Simulation summary

ZnTe (zinc telluride) in P6_3/mmc by LDA+SOC → computed E_gap 0.00 eV [measured: ZnTe (phase not stated): band gap = 2.26 eV (300 K, direct; zincblende and wurtzite not distinguished)]